Calculated properties

1. Br + Au system (two neutral atoms in free space), lowest electronic state found, relative to the separate atoms: scalar-relativistic Hartree-Fock (remark: not checked against measurements) two-body interaction energy at 0.8 Å separation 604.8 eV, two-body interaction energy at 0.9 Å separation 371.8 eV, two-body interaction energy at 1 Å separation 229.8 eV, two-body interaction energy at 1.1 Å separation 143.6 eV, two-body interaction energy at 1.2 Å separation 90.76 eV, two-body interaction energy at 1.3 Å separation 57.79 eV
2. As + I system (two neutral atoms in free space), lowest electronic state found, relative to the separate atoms: scalar-relativistic Hartree-Fock (remark: not checked against measurements) two-body interaction energy at 0.3 Å separation 10354.9 eV, two-body interaction energy at 0.35 Å separation 7032.4 eV, two-body interaction energy at 0.4 Å separation 4942.9 eV, two-body interaction energy at 0.45 Å separation 3477.8 eV, two-body interaction energy at 0.5 Å separation 2521.4 eV, two-body interaction energy at 0.6 Å separation 1432.6 eV
3. Cr + I system (two neutral atoms in free space), lowest electronic state found, relative to the separate atoms: scalar-relativistic Hartree-Fock (remark: not checked against measurements) two-body interaction energy at 0.3 Å separation 8075.1 eV, two-body interaction energy at 0.35 Å separation 5462.8 eV, two-body interaction energy at 0.4 Å separation 3847.5 eV, two-body interaction energy at 0.45 Å separation 2790.5 eV, two-body interaction energy at 0.5 Å separation 2038.1 eV, two-body interaction energy at 0.6 Å separation 1108.1 eV
4. Cd + Sb system (two neutral atoms in free space), lowest electronic state found, relative to the separate atoms: scalar-relativistic LDA (remark: not checked against measurements) two-body interaction energy at 0.8 Å separation 681.9 eV, two-body interaction energy at 0.9 Å separation 433.2 eV, two-body interaction energy at 1 Å separation 278.4 eV, two-body interaction energy at 1.1 Å separation 178.3 eV, two-body interaction energy at 1.2 Å separation 114.2 eV, two-body interaction energy at 1.3 Å separation 73.33 eV
5. single gas-phase pair of neutral Cd atoms, lowest electronic state found, relative to the separate atoms: scalar-relativistic LDA (remark: not checked against measurements) two-body interaction energy at 1.4 Å separation 48.84 eV, two-body interaction energy at 1.5 Å separation 32.02 eV, two-body interaction energy at 1.6 Å separation 20.92 eV, two-body interaction energy at 1.8 Å separation 8.932 eV, two-body interaction energy at 2 Å separation 3.735 eV, two-body interaction energy at 2.2 Å separation 1.450 eV
6. Ba + Bi system (two neutral atoms in free space), lowest electronic state found, relative to the separate atoms: scalar-relativistic LDA (remark: not checked against measurements) two-body interaction energy at 0.9 Å separation 617.2 eV, two-body interaction energy at 1 Å separation 396.1 eV, two-body interaction energy at 1.1 Å separation 260.3 eV
7. V + Ag system (two neutral atoms in free space), lowest electronic state found, relative to the separate atoms: scalar-relativistic PBE0 (remark: not checked against measurements) two-body interaction energy at 0.6 Å separation 1005.0 eV, two-body interaction energy at 0.7 Å separation 559.3 eV, two-body interaction energy at 0.8 Å separation 325.9 eV, two-body interaction energy at 0.9 Å separation 198.7 eV, two-body interaction energy at 1 Å separation 125.0 eV, two-body interaction energy at 1.1 Å separation 80.01 eV
8. Ta + Re system (two neutral atoms in free space), lowest electronic state found, relative to the separate atoms: scalar-relativistic LDA (remark: not checked against measurements) two-body interaction energy at 1 Å separation 258.6 eV
9. He + Si system (two neutral atoms in free space), lowest electronic state found, relative to the separate atoms: scalar-relativistic ωB97M-V (remark: not checked against measurements) two-body interaction energy at 1.2 Å separation 3.647 eV, two-body interaction energy at 1.3 Å separation 2.443 eV, two-body interaction energy at 1.4 Å separation 1.684 eV, two-body interaction energy at 1.5 Å separation 1.186 eV, two-body interaction energy at 1.6 Å separation 0.846 eV, two-body interaction energy at 1.8 Å separation 0.432 eV
10. Se + Hg system (two neutral atoms in free space), lowest electronic state found, relative to the separate atoms: scalar-relativistic ωB97M-V (remark: not checked against measurements) two-body interaction energy at 0.35 Å separation 9328.3 eV, two-body interaction energy at 0.4 Å separation 6434.2 eV, two-body interaction energy at 0.45 Å separation 4544.3 eV, two-body interaction energy at 0.5 Å separation 3237.1 eV, two-body interaction energy at 0.6 Å separation 1716.8 eV, two-body interaction energy at 0.7 Å separation 986.3 eV
11. an isolated pair of neutral Se and Ba atoms, lowest electronic state found, relative to the separate atoms: scalar-relativistic r2SCAN (remark: not checked against measurements) two-body interaction energy at 1.3 Å separation 73.06 eV, two-body interaction energy at 1.4 Å separation 49.61 eV, two-body interaction energy at 1.5 Å separation 33.53 eV, two-body interaction energy at 1.6 Å separation 22.04 eV, two-body interaction energy at 1.8 Å separation 8.241 eV, two-body interaction energy at 2 Å separation 1.090 eV
12. an isolated pair of neutral Sr and Pd atoms, lowest electronic state found, relative to the separate atoms: scalar-relativistic Hartree-Fock (remark: not checked against measurements) two-body interaction energy at 0.7 Å separation 870.6 eV, two-body interaction energy at 0.8 Å separation 530.1 eV, two-body interaction energy at 0.9 Å separation 319.6 eV, two-body interaction energy at 1 Å separation 194.8 eV, two-body interaction energy at 1.1 Å separation 121.2 eV, two-body interaction energy at 1.2 Å separation 76.74 eV